Simulation summary

- RuAl(110)/O-terminated α-quartz SiO2(0001) coincidence interface with Si substituted on Al sites, minimum-energy site, areal solute density 1/1.26 nm⁻², commensurate 10:6 surface cells, θ = 0°, ε(SiO2) = 1.1%, -1%: r²SCAN (remark: an idealized interface, with no sites tried inside the SiO2; the partner has distorted; may not be fully relaxed; the host has moments that may be an artifact; the interface was relaxed in a higher electronic state) shortest Si-Ru distance from the solute 2.40 Å, shortest Si-Al distance from the solute 2.88 Å, Bader charge of the Si solute 0.59 e, Voronoi volume of the Si solute 14.1 Å³